First-principles data

formula  case  functional  remark  Ga 1s BE shift (initial state only) vs. mean Ga BE of the defect-free film [eV]  ΔEB(Ga 1s, initial state) with respect to the same site in the defect-free cell [eV]
amorphous InGaZnO4 quenched at 270 K/ps  Ga atom (bonded to 5 O; 3.61 Å from the defect) at interstitial H (charge +1; as a hydroxyl; nearest metals Ga at 2.5 Å, In at 2.7 Å, Zn at 3.0 Å, In at 3.2 Å and Ga at 3.6 Å)  r2SCAN  not checked against measurements; a learned potential made the glass; without the cell's charged background, about 0.2 eV higher per unit of positive charge; with the core hole its sign may differ  -0.13  -0.13